crystal	system	functional	remark	molecular adsorption energy (negative if bound) [eV]
a-SiO2 with a surface OH coverage of 4.1 per nm²	MoCl5 adsorbed on a full inhibitor layer of (dimethylamino)trimethylsilane (bound by SiMe3(NMe2) + H* → SiC3H9* + C2H7N; 2.8 per nm²), 1.45 nm² cell	rev-vdW-DF2//r²SCAN+rVV10	not checked against measurements; one patch of a glass that a learned potential made; the slab has a lower form	-0.51
a-Al2O3 with a surface OH coverage of 7.2 per nm²	tetrakis(dimethylamido)hafnium adsorbed on a full inhibitor layer of acetylacetone (enol) (bound by Hacac + OH* → C5H7O2* + H2O; 3.6 per nm²), less one molecule per cell,, 1.11 nm² cell	rev-vdW-DF2//r²SCAN+rVV10	not checked against measurements; one patch of a glass that a learned potential made; the slab has a lower form	-0.61
bare (110) face of tungsten	Si2Cl6 adsorbed on a full inhibitor layer of aniline (bound by aniline → C6H6N* + ½ H2; 2.0 per nm²), 1.48 nm² cell	r²SCAN+rVV10	not checked against measurements	-2.43
bare Ru(0001)	bis(cyclopentadienyl)nickel adsorbed, 1.01 nm² cell	RPBE//r²SCAN+rVV10	not checked against measurements; crowded by its periodic images; the adsorbed molecule has a nearly broken bond	-0.92
Ge(100)-2×1:H, with a single H on every dimer atom	(dimethylamino)trimethylsilane adsorbed, 1.28 nm² cell	ωB97M-V//r²SCAN+rVV10	not checked against measurements	-0.52
amorphous Si3N4 with 4.3 NH2 and 4.3 NH per nm²	bis(cyclopentadienyl)ruthenium adsorbed on a full inhibitor layer of acetylacetone (enol) (bound by Hacac + NH2* → C5H7O2* + NH3; 3.4 per nm²), less one molecule per cell,, 1.16 nm² cell	rev-vdW-DF2//r²SCAN+rVV10	not checked against measurements; one patch of a glass that a learned potential made; the slab has a lower form	-0.65
bare (111) face of copper	Hf(NO3)4 adsorbed on a full inhibitor layer of butanethiol (bound by BuSH → C4H9S* + ½ H2; 6.1 per nm²), less one molecule per cell,, 1.48 nm² cell	rev-vdW-DF2//r²SCAN+rVV10	not checked against measurements; the adsorbed precursor is ionized, so this holds only at about one per cell	-0.86
bare (110) face of molybdenum	triethylaluminium adsorbed, 1.12 nm² cell	rev-vdW-DF2//r²SCAN+rVV10	this method missed its lab check on desorption	-2.26